DFT results

With r2SCAN-D4//PBE0-D3(BJ), we obtain for the gas-phase reaction RuF6 → RuF5 + F (remark: not checked against measurements) a bond dissociation enthalpy (BDE) at 298 K of 237.0 kJ/mol.